Computed values

## bare Ru(0001) slab, C atom (bonded to O and 2 C, and to Ru of the surface) of intact adsorbed acetone, coverage 0.99 per nm²
r²SCAN ΔSCF on r²SCAN+rVV10 geometries results
C 1s binding energy (referenced to the Fermi level, calibrated to one measured line): 285.19 eV

## 0.5 ML O(3-fold hollow)/Mo(110)-(2×1), C atom (bonded to 2 H and 2 C; one of 2 alike) of intact adsorbed (benzene)(1,3-cyclohexadiene)ruthenium, coverage 0.89 per nm²
r²SCAN ΔSCF on r²SCAN+rVV10 geometries results
remark: its lab check passed, but had no case like this; partly dissociated, with a bond stretched by over 18%; at best metastable, as a reacted form is lower; the hole is probably overscreened in this small cell; a charge-transfer final state, so the main line may lie higher
C 1s binding energy (referenced to the Fermi level, calibrated to one measured line): 284.95 eV